DFT results

The C<sub>O</sub>–C<sub>O</sub> pair in monoclinic zirconia (charge -2, on the O site with 4 Zr at 2.15 to 2.27 Å and the O site with 3 Zr at 2.05 to 2.16 Å) was studied in r²SCAN, where its Bader partial charge q on one zirconium atom lying 3.0 Å from the defect center equals 2.54 e, its Bader partial charge q on one oxygen atom lying 3.0 Å from the defect center equals -1.30 e, its Bader partial charge q on one oxygen atom lying 3.1 Å from the defect center equals -1.36 e, its Bader partial charge q on one oxygen atom lying 3.2 Å from the defect center equals -1.30 e, its Bader partial charge q on one oxygen atom lying 3.3 Å from the defect center equals -1.36 e and its mean Bader charge on 2 O atoms at 3.4 Å from the defect centre equals -1.32 e.
Within r²SCAN, a vacancy of Zr next to interstitial H in HfZrO4 (Pc) (polar orthorhombic phase, Hf and Zr in alternate (001) planes, charge -3) is found to have a Bader partial charge q on one zirconium atom lying 3.6 Å from the defect center of 2.63 e, a Bader partial charge q on one oxygen atom lying 3.7 Å from the defect center of -1.34 e, a Bader partial charge q on one hafnium atom lying 3.7 Å from the defect center of 2.63 e and a Bader partial charge q on one hafnium atom lying 3.8 Å from the defect center of 2.64 e.